First-principles data

Q: What does r2SCAN+rVV10 give for monoclinic C10H13N5O4 [P21, #4]?
A: The nitrogen 2p occupation number per atom is 3.2 and the occupied N 2p band centre relative to the VBM is -4.86 eV.

Q: What does r2SCAN+U give for monoclinic BaBe2MnF8 [C2/m, #12]?
A: The magnetisation μ_0M is 0.35 T.